First-principles data

We ran r2SCAN with HSE06's shift on a-Si₀.₅₅K₀.₃B₀.₁₅O₁.₄₈ (remark: a learned potential made the glass) and found that its computed Tauc gap is 6.37 eV and its refractive index at 633 nm is 1.495. We ran r2SCAN with HSE06's shift on a-Te₀.₅Ge₀.₃₁Se₀.₁₉ (remark: a learned potential made the glass; this method failed a lab check: Tauc gap, between like materials) and found that its computed Tauc gap is 0.742 eV. We ran r2SCAN meta-GGA on a-Al₀.₄₀₅Y₀.₃₆Si₀.₁₄₅Ti₀.₀₉O₁.₆₂ (remark: a learned potential made the glass) and found that its computed gap with tail states is 3.30 eV. We ran r2SCAN+rVV10 on a-Sb₀.₆S₀.₂₄Si₀.₀₉Te₀.₀₇ (remark: a learned potential made the glass) and found that its density is 5.008 g/cm³, its Young's modulus is 27.6 GPa, its mean coordination is 2.88, its mean bond length is 2.689 Å and its formation energy is -0.104 eV/atom.